Formula & Space group & Case & Theory & Remark & Result \\
\hline
aluminum nitride (AlN) & P6$_{3}$mc, No. 186 & O interstitial at the perfect 1/3⟨11-20⟩(0001) screw dislocation, Burgers vector 1/3⟨11-20⟩, line along ⟨11-20⟩, core structure: shuffle set, in the middle of a six-membered ring, one defect per 12.4 Å of line & r2SCAN & not checked against measurements & transition level above the bulk valence band (+1/0, at the core) 1.22 eV; transition level above the bulk valence band (0/-2, at the core) 3.96 eV; transition level above the bulk valence band (+2/+1, in the bulk) 1.15 eV; transition level above the bulk valence band (+1/0, in the bulk) 1.27 eV; transition level above the bulk valence band (0/-2, in the bulk) 2.70 eV \\
silicon carbide (SiC) & P6$_{3}$mc, No. 186 & Cu substituting for Si at an a-type threading edge dislocation (TED), 4H crystal, dislocation running along [0001], b = 1/3⟨11-20⟩, plane of glide (1$\bar{1}$00), energetically preferred core of those found, line coverage of one defect per 10.1 Å & r2SCAN & not checked against measurements & transition level above the bulk valence band (0/-1, at the core) 0.88 eV; transition level above the bulk valence band (+1/0, in the bulk) 0.01 eV; transition level above the bulk valence band (0/-1, in the bulk) 0.99 eV; transition level above the bulk valence band (-1/-2, in the bulk) 1.63 eV; transition level above the bulk valence band (-2/-3, in the bulk) 2.32 eV \\